First-principles data

MoSn3S8 [R-3m], +2% biaxial strain in the (0001) plane, other dimensions held
functional: PET-MAD-S 1.6 (machine-learned potential)
strain energy: 5.119 meV/atom
direction-averaged in-plane stress σ_ip (positive for tension): 1.665 GPa

Bi2O3 [Fdd2], +2% biaxial strain in the (010) plane, other dimensions held
functional: GGA-PBEsol
strain energy: 4.355 meV/atom
direction-averaged in-plane stress σ_ip (positive for tension): 2.220 GPa

ordered AlSb0.75P0.25 [No. 215], under biaxial strain of -3% in the (001) plane, other dimensions fixed
functional: PET-OMat-S+D3(BJ) (machine-learned potential)
strain energy: 21.64 meV/atom
direction-averaged in-plane stress σ_ip (positive for tension): -4.631 GPa

Hf2N4NbTi [No. 31], biaxial ε_∥ = -1%, (001) plane
functional: PET-OMAD-S (machine-learned potential)
strain energy: 3.594 meV/atom
direction-averaged in-plane stress σ_ip (positive for tension): -5.487 GPa

Bi2SbTe3 [No. 156], +1.2% strain applied along the [1-100] axis
functional: PBE+D3(BJ)
strain energy: 0.712 meV/atom
stress along the uniaxial loading direction (positive for tension): 0.588 GPa

InN2Y [No. 123], +1% strain applied along the [110] axis
functional: PET-MAD-S 1.6 (machine-learned potential)
strain energy: 1.042 meV/atom
stress along the uniaxial loading direction (positive for tension): 2.361 GPa

Mo3S4Se4W [No. 156], +3% strain along [11-20], no Poisson relaxation
functional: GFN1-xTB (tight binding)
remark: doubtful: it relaxed to a cell whose proportions differ from the given one's by over 8%
strain energy: 7.293 meV/atom
stress along the uniaxial loading direction (positive for tension): 4.060 GPa

Al7Mo6 [No. 166], -0.8% strain applied along the [11-20] axis
functional: EAM (force field)
strain energy: 0.629 meV/atom
stress along the uniaxial loading direction (positive for tension): -1.553 GPa

La3O6Y [No. 6], biaxial ε_∥ = -1.5%, (001) plane
functional: SevenNet-0 (machine-learned potential)
strain energy: 1.659 meV/atom
direction-averaged in-plane stress σ_ip (positive for tension): -1.167 GPa

CoNi3Si8 [No. 47], biaxial ε_∥ = +2%, (001) plane
functional: GFN1-xTB (tight binding)
strain energy: 4.980 meV/atom
direction-averaged in-plane stress σ_ip (positive for tension): 2.545 GPa

Mg3GaAlO6 [R3m], +1.5% uniaxial strain along [0001], other dimensions held
functional: r²SCAN
strain energy: 2.048 meV/atom
stress along the uniaxial loading direction (positive for tension): 4.014 GPa

rhombohedral barium metatitanate, -3.6% strain applied along the [1-100] axis
functional: GGA-PBE
remark: doubtful
strain energy: 9.256 meV/atom